DFT results

When B2 CdSr (r2SCAN lattice parameters and atomic positions) is calculated with r2SCAN + SOC + Boltzmann transport with a constant mean free path (remark: not checked against measurements), the transverse orbital magnetoresistance Δρ/ρ at Bλ = 100 T nm (averaged over three axes) is 1.3 %, the transverse orbital magnetoresistance Δρ/ρ at Bλ = 1000 T nm (averaged over three axes) is 30 %, the orbital Δρ/ρ (B ∥ I, three-axis average, Bℓ = 100 T nm) is 0.26 % and the orbital Δρ/ρ (B ∥ I, three-axis average, Bℓ = 1000 T nm) is 5.9 %. When a 5-layer stack of BN in Ab Bc Ab Ba Cb stacking (sites lettered from the bottom, anions in capitals) is calculated with r2SCAN+rVV10, the interlayer distance between the facing atomic planes of layers 1 and 2 from the bottom is 3.276 Å, the interlayer distance between the facing atomic planes of layers 2 and 3 from the bottom is 3.261 Å, the interlayer distance between the facing atomic planes of layers 3 and 4 from the bottom is 3.273 Å and the interlayer distance between the facing atomic planes of layers 4 and 5 from the bottom is 3.277 Å. We ran RPBE//rev-vdW-DF2 on the reaction Ti(CH3)Cl3(g) + 5/2 [AlI3]2(g) + 13/2 H2(g) → Al3Ti(s) + AlCl3(g) + Al(CH3)I2(g) + 13 HI(g) (remark: this method missed its lab check, putting depositions too far uphill) and found that its electronic contribution to the reaction energy is 12.11 eV, its thermodynamic driving force as ΔG of reaction at 200 °C, each gas at 1 bar is 8.06 eV, its thermodynamic driving force as ΔG of reaction at 300 °C, each gas at 1 bar is 7.31 eV and its thermodynamic driving force as ΔG of reaction at 400 °C, each gas at 1 bar is 6.59 eV. We ran DFT-r2SCAN on wurtzite AlN with Be on 8.33% of the cation sites and Ge on 8.33% of the cation sites (stress-free, one quasi-random Al40Be4Ge4N48 cell) (remark: the same calculation in HSE06 missed its lab check) and found that its calculated Eg (counting any defect levels) is 3.85 eV. When a Ga-for-Zn substitution in zinc blende ZnTe is calculated with DD-RSH-CAM (remark: spin-orbit coupling matters here, and is left out; this method missed its lab check), the ε(+/−) − Ev is 2.01 eV and the Ec − ε(+/−) is 0.80 eV. We ran DFT-r2SCAN on F at the asymmetric 70° grain boundary (10 -6 -4 1)/(8 -6 -2 -9) in hcp Ru (lowest arrangement found, 1.99 solute atoms per nm²) (remark: not checked against measurements; the solute changed the boundary's structure) and found that its mean E_seg per solute from the lowest-energy site in bulk Ru, negative if bound is -3.22 eV. When the reaction [C4H9O3P]H* + HfCp2Me2 → [C4H9O3P]Hf(C5H5)2Me* + CH4 (HfCp2Me2 = bis(cyclopentadienyl)dimethylhafnium) at a full inhibitor layer of butylphosphonic acid (bound by BuPO3H2 → PC4H10O3* + ½ H2; 5.4 per nm²), less one molecule per cell, on clean tungsten (110) surface (1.48 nm² supercell, gas pressure 10 Pa) is calculated with transition-state theory on rev-vdW-DF2//r2SCAN+rVV10 (remark: not checked against measurements; its electronic state is in doubt; the reference layer relaxed to a lower form; with estimated vibrations), the common logarithm of the net per-site reaction rate in s⁻¹ at 150 °C, competition from other reactions ignored is -22.1, the common logarithm of the net per-site reaction rate in s⁻¹ at 250 °C, competition from other reactions ignored is -18.6 and the common logarithm of the net per-site reaction rate in s⁻¹ at 350 °C, competition from other reactions ignored is -16.3. We ran ωB97X-D3(BJ) on the reactant complex of the gas-phase protolysis MoH2Cp2 + CH3OH → MoH2(CH3O)Cp + CpH (singlet) and found that its r_Mo–C (bond cleaved in the reaction) is 2.23 Å, its bond order (Mayer) of the Mo–C bond broken on going from reactants to products is 2.46, its r_H–O (bond cleaved in the reaction) is 0.97 Å, its bond order (Mayer) of the H–O bond broken on going from reactants to products is 0.93, its Mo–O distance (bond formed in the reaction) is 3.66 Å and its Mo-O MBO (bond formed on reaction) is 0.00. We ran HSE06 on r2SCAN geometries on a Zn atom (bonded to 3 O; to 4 O without the defect; 1.88 Å from the defect) at an O vacancy (charge 0; the missing O was bonded to 1 In and 3 Zn; nearest metals In at 1.5 Å, Zn at 1.8 Å, Zn at 1.9 Å, Zn at 2.6 Å and Zn at 3.0 Å) in amorphous mixed oxide of indium, gallium and zinc in the atomic proportions 5:1:6 (remark: such values missed their lab check; a learned potential made the glass; the sign means little, as η is near 1) and found that its zinc-67 quadrupolar coupling C_Q is -23.0 MHz. We ran LDA on r2SCAN+rVV10 geometries on a free-standing (100) slab of polar orthorhombic (Pca21) Hf0.5Zr0.5O2 with 4 cation layers (clean slab, c as the polar axis, Hf layers alternating with Zr layers) (remark: not checked against measurements; it may have no barrier to the lower form; only metastable) and found that its surface energy σ (mean of both faces) is 1.79 J/m2, its E − E(bulk monoclinic P21/c) is 755.6 meV per cation and its vacuum level offset ΔE_vac (positive polar face minus negative polar face) is -0.05 eV. When antipolar orthorhombic (Pbca) HfO2 with Si on 6.25% of cation sites and uncompensated O vacancies on 1.56% of O sites (stress-free, Hf30Si2O63 SQS supercell, one configuration) is calculated with DFT-PBEsol (remark: not checked against measurements), the E − E_Pca2_1 is 3.9 meV per formula unit. When Pca2₁ Hf0.5Zr0.5O2 with 6.25% Al on cation sites, compensated by vacancies on 1.56% of O sites (+2% biaxially strained (111) film, disorder represented by a single Hf15Zr15Al2O63 SQS, concerted polarization flip along the tetragonal pathway) is calculated with DFT-r2SCAN (remark: the same calculation in r2SCAN+rVV10 missed its lab check; the tetragonal structure is distorted; real films switch at far lower fields), the intrinsic Ec from the steepest slope of the path (forward) is 8.4 MV/cm and the homogeneous-switching coercive field from the path's steepest slope, backward is 7.0 MV/cm.